DFT results

near-interfacial oxygen vacancy in the SiO₂/Si(001) system, 0.0 Å into the Si from interface 1, total charge 0, reaction: among the atoms of Si-Si + HCl, a step that breaks Si-Si and Cl-H and forms Si-H, Si-H and Si-Cl
functional: r2SCAN+rVV10
remark: one path at one site in one model; a more direct path may be much lower; not checked against measurements
transition-state energy, ETS, with the bare neutral site and HCl in the gas phase as the energy zero: 1.48 eV